Calculated properties

reaction MoH2(EtCp)2* → MoH2(EtCp)* + (EtCp)* on Mo(110) precovered with 9.1 O per nm², periodic surface cell of 1.75 square nanometres by rev-vdW-DF2 => d(Mo–C) at the transition state for the bond being cleaved 2.96 Å, magnitude of the imaginary frequency at the transition state in the rigid-slab approximation 124 cm⁻¹, net Bader charge of the adsorbate at the transition state -0.95 e, ZPE(TS) − ZPE(reactant state) 0.04 eV